First-principles data

| Crystal | Symmetry | Case | measured | Theory | Remark | Result |
|---|---|---|---|---|---|---|
| triclinic ordered Zr0.5Ti1.5B | #2 | - | - | r2SCAN meta-GGA | - | atomic volume 14.0 Å3/atom |
| Pt5Ni4Co | P4/mmm | +3.6% shear strain between [110] and [001] | - | r2SCAN meta-GGA | - | DOS within ~0.2 eV of E_F 0.965 states/eV per atom; degree of spin polarisation around E_F -61.24 %; largest on-site spin moment 2.140 Bohr magnetons |
| trigonal As2 Se3 | #164 | - | As2 Se3 (amorphous): shear modulus 7 GPa; As2 Se3 (amorphous, glass): Young's modulus 18.3 GPa | MACE-MPA-0+D3(BJ) (machine-learned potential) | - | arithmetic mean of the Voigt and Reuss shear moduli 22.96 GPa; E_VRH 59.68 GPa; stiffness matrix element C11 90.04 GPa; stiffness matrix element C12 35.24 GPa; stiffness matrix element C13 33.78 GPa; stiffness matrix element C33 66.41 GPa |
| orthorhombic Ge3 Se1 Sn2 Te4 | #44 | (001)-plane biaxial strain: +3% | - | SOGGA | - | calculated energy band gap 0.00 eV |
| Mn4NiC2As | P-6m2 | +1.6% biaxial strain in the (11-20) plane, other dimensions held | - | MACE-MPA-0 (machine-learned potential) | - | elastic strain energy 2.878 meV per atom; average in-plane stress (tensile positive) 2.575 GPa |
| tetragonal Mn1 Ti1 W2 | #129 | (001)-plane biaxial strain: +2.4% | - | DFT-LDA | - | calculated energy band gap 0.00 eV |
| tetragonal H2 N2 Ti1 Zr1 | #99 | - | - | MACE-MPA-0 (machine-learned potential) | - | atomic volume 10.5 Å3/atom |
| monoclinic Ge2 Ni1 | #12 | - | - | WC | - | DOS within ~0.2 eV of E_F 0.338 states/eV per atom |
| Cr3Te2Se2 | C2/m | - | - | DFT (PBEsol) | - | net spin moment 1.42 μB/atom |
| monoclinic Cd2 Pb4 S1 Se4 Te1 | #5 | (100)-plane biaxial strain: -0.8% | - | M06-SX | - | calculated direct band gap 1.204 eV |
| Hf3Nb3Pt2 | Pmm2 | - | - | r2SCAN meta-GGA | - | ρ 13.67 g cm⁻³; mean NN distance 2.695 Å; lattice parameter a 5.214 Å; b lattice parameter 5.331 Å; unit-cell parameter c 5.264 Å; avg. NN distance at the Hf site (14 neighbors) 3.062 Å |
| ZnHF | Pmn21 | - | - | GW (G₀W₀@PBE) | - | strong optical absorption onset E_onset at 10 μm⁻¹ 4.928 eV; optical reflectivity at a wavelength of 589 nm 9.802 %; index of refraction n for 589 nm light 1.912; imaginary refractive index (589 nm) 0.000; index of refraction n for 193 nm light 1.421; imaginary refractive index (193 nm) 1.247 |
| orthorhombic Nb1 O8 Ta1 V2 | #35 | AFM stacking of FM (110) layers | - | r2SCAN meta-GGA | - | net spin moment 0.00 μB/atom |
| tetragonal Au6 Ge1 O8 S1 | #141 | - | - | MACE-MPA-0 (machine-learned potential) | without LO-TO splitting | maximum zone-center phonon frequency (no LO-TO splitting) 879 cm⁻¹ |
| monoclinic C6H8Cl2N2Pd | #13 | - | - | DFT-LDA | - | calculated direct band gap 1.179 eV |
| ZrFeRhGa | F-43m | - | - | MACE-MPA-0 (machine-learned potential) | - | longitudinal sound velocity v_l (polycrystalline) 5.307 km/s; polycrystalline transverse sound velocity 2.710 km/s; elastic Debye temperature θ_D 366.0 K |